Hf3PtS8, neutral Hf vacancy defect (Vac(Hf)) (site 1 of 2) in a sheet, calculated in a cell of 36 atoms by HSE -> height between the outermost atoms 3.719 Å, mean outward shift of the defect site's first shell of neighbours -0.329 Å, largest shift of a host atom 0.846 Å
MoCr, (010) thin film, ~11 Å thick ({110} of the parent cubic lattice), outermost Cr replaced by Ti by GGA-PBEsol -> density of states within about 0.2 eV of the Fermi level 0.859 states/eV per atom
InGa2As3 (Pmm2), neutral Ga vacancy defect (Vac(Ga)) (site 2 of 3), calculated in a cell of 24 atoms by r²SCAN -> mean outward shift of the defect site's first shell of neighbours -0.273 Å, largest shift of a host atom 0.454 Å
YZrSb (I4/mmm), neutral Y vacancy defect (Vac(Y)), relative to the pure elements, supercell of 30 atoms by GGA-PBEsol -> formation energy 2.91 eV
Sn3Si5Ge8 (Pm), B substituting for Si (site 3 of 5), 1 in 10 by r²SCAN -> lattice constant a 6.986 Å, lattice constant b 4.012 Å, lattice constant c 13.52 Å, mean distance from the doped site to its 4 nearest neighbours 2.202 Å, change in volume per atom -2.562 %
TaNb2W4Mo (Pmmm), neutral Mo-on-Ta antisite (Mo(Ta)), relative to the pure elements, supercell of 32 atoms by GGA-PBEsol -> formation energy -0.01 eV
La3Bi2Te (Immm), (0 1 0) slab, film 9.8 angstroms in thickness by r2SCAN+D3(BJ)-ATM+SOC (remark: doubtful: it includes the strain energy of another functional's geometry) -> surface energy 0.61 J/m²
MgScCuZn (F-43m) by PET-OMat-S (machine-learned potential) -> longitudinal speed of sound in a polycrystal 5.049 km/s, transverse speed of sound in a polycrystal 2.789 km/s, elastic Debye temperature 359.7 K
SrCuGaN (P4/nmm), neutral Sr vacancy defect (Vac(Sr)), calculated in a cell of 32 atoms by r²SCAN -> density of states within about 0.4 eV of the Fermi level 0.225 states/eV per atom
MnBi2S4 (C2/m), neutral Bi vacancy defect (Vac(Bi)) (6-fold site), calculated in a cell of 28 atoms by GGA-PBEsol (remark: not the ground state) -> net spin moment of the cell 17 μB, largest spin moment on one atom 4.010 μB
Ti4V9 (R-3m) by HSE -> density of states within about 0.4 eV of the Fermi level 1.203 states/eV per atom
NaH2I (P21/m), two-dimensional structure, 2-layer stack by HSE06+D3 (remark: doubtful: the cell may not be fully relaxed) -> calculated smallest direct gap 5.502 eV